Computed values

Calculations on an Ar(i) center in Ge4SeS3 [#2] (atomically ordered alloy) with r2SCAN+rVV10 (remark: the guest may have taken a host atom's site; this charge state isn't settled) yield a distance between Ar and its nearest neighbor Ge in the 0 charge state of 3.09 Å and a distance between Ar and its nearest neighbor Ge in the -2 charge state of 3.00 Å.